## sinoite (disilicon dinitride oxide), pair made of a B-on-Si substitution and H in an interstitial position (B_Si–H_i)
PBE0 results
binding energy (positive if they attract) (B_Si(0) + H_i(+1) → B_Si–H_i(+1)): 0.62 eV
binding energy (positive if they attract) (B_Si(-1) + H_i(+1) → B_Si–H_i(0)): 1.57 eV

## monoclinic RbZn4(BO3)3 (P2/c), Ba-on-Rb substitution (Ba_Rb)
HSE06 hybrid DFT results
transition level above valence band (+1/-1): 4.38 eV
transition level below conduction band (+1/-1): 0.38 eV

## Ca4YIn5 (P4/mmm), (001) surface, ending in In over Ca, In and Y and, on the other side, ending in Ca over In, Ca, In, Ca, In and Y
r2SCAN meta-GGA results
mean surface energy: 0.92 J/m²
mean tensile surface stress averaged over directions: 0.9 N/m

## CrO3 (Ama2), Cr vacancy, in equilibrium with the phases into which the crystal would decompose
r2SCAN+rVV10 with HSE06 band edges results
formation energy with Fermi level at valence band top (charge +1): 1.08 eV
formation energy with Fermi level at valence band top (charge 0): 2.25 eV
formation energy with Fermi level at valence band top (charge -1): 4.50 eV
formation energy with Fermi level at valence band top (charge -2): 7.27 eV

## WC-type niobium nitride, Se in dilute solid solution
r2SCAN meta-GGA results
remark: it replaces N; with a chemical potential of -2.17 eV for the replaced atom
heat of solution from its element: 2.47 eV

## cubic SrHfO3 (Pm-3m)
r2SCAN meta-GGA results
volume: 14 Å³/atom

## tetragonal Hf3Ni4Sb4(101) surface (I-42m), top layer Sb, then Ni, from the bulk band edges
HSE06 hybrid DFT results
ionization energy: 4.9 eV

## monoclinic LaAg2InF8(10-1) surface (P2/m), top layer 2 F, then 2 F and LaAg2In, from the bulk band edges
HSE06 hybrid DFT results
electron affinity: 4.5 eV

## diamond-cubic carbon, Zn_i migration, neutral charge state
CCSD(T) embedded in RPA+ results
remark: At the lowest form the closed shell isn't the lowest electronic state; In r2SCAN, at the lowest form, the triplet lies only -0.04 eV from the closed shell before it relaxes, and no path was calculated in it; The program warned of embedding_orbital_count_uncertain
migration barrier (along [1 0 -1]): 1.69 eV

## ThAs (Fm-3m), (111) surface, ending in half a plane of Th over As
r2SCAN+rVV10 results
tensile surface stress averaged over directions: 0.3 N/m

## monoclinic MgPtAu2O4 (P2/m)
r2SCAN meta-GGA results
energy above hull: 0.0 meV/atom
cohesive energy: 4.27 eV/atom
density: 11.01 g/cm³
formation energy with spin-orbit coupling: -1.072 eV/atom

## C-type dysprosium oxide, P-on-Dy substitution (P_Dy), site 24d at 0.28 0 0.25, in the growth that favours it most
r2SCAN with HSE06 band edges results
remark: further charges may be stable
formation energy with Fermi level at valence band top (charge +2): -3.84 eV
formation energy with Fermi level at valence band top (charge +1): 0.68 eV
formation energy with Fermi level at valence band top (charge 0): 3.52 eV

## trigonal Sr3Mg2Cu2As4 (P-3m1), Fe-on-Mg substitution (Fe_Mg), in the growth that favours it most
r2SCAN with HSE06 band edges results
formation energy with Fermi level at valence band top (charge +1): 0.78 eV
formation energy with Fermi level at valence band top (charge 0): 0.61 eV
formation energy with Fermi level at valence band top (charge -1): 1.16 eV

## ZnTe, Ge migration by the interstitial mechanism, zinc-blende, charge +2
RPA+ on HSE06's orbitals results
remark: this method missed its lab check
migration barrier (in all three dimensions): 1.32 eV

## 4H-aluminum nitride, Al-on-N antisite defect (Al_N), site 2a at 0 0 0.31
HSE06 hybrid DFT results
remark: further charges may be stable
transition level above valence band (+1/0): 3.60 eV
transition level below conduction band (+1/0): 1.71 eV
transition level above valence band (0/-1): 3.93 eV
transition level below conduction band (0/-1): 1.38 eV
transition level above valence band (-1/-2): 4.63 eV
transition level below conduction band (-1/-2): 0.67 eV

## orthorhombic Y3GaS6 (Cmc2_1), Ga-on-S antisite defect (Ga_S), site 4a at 0 0.46 0.77
r2SCAN with HSE06 band edges results
remark: further charges may be stable
unpaired electrons (charge -3): 0.00